Computed values

Compound; System; Functional; Remark; Arrhenius activation energy of desorption of the gaseous product (250 °C) [eV]; Log10 of the prefactor of desorption of the gaseous product in s⁻¹ (250 °C); Log10 of the rate constant of desorption of the gaseous product in s⁻¹ (250 °C)
methylated amorphous SiO₂ with 2.8 Si-CH₃/nm² and 1.4 OH/nm² (model of SiOCH); "reaction O-H* + Ru(EtCp)2 → O-Ru(EtCp)* + EtCpH (Ru(EtCp)2 = bis(ethylcyclopentadienyl)ruthenium) at a full inhibitor layer of bis(dimethylamino)dimethylsilane (bound by SiMe2(NMe2)2 + H* → SiC4H12N* + C2H7N; 0.7 per nm²), 1.45 nm² slab cell, gas phase at 10 Pa"; transition-state theory on r2SCAN+rVV10; "not checked against measurements; one patch of a glass that a learned potential made; the slab may have a lower form; with estimated vibrations"; 1.34; 19.2; 6.3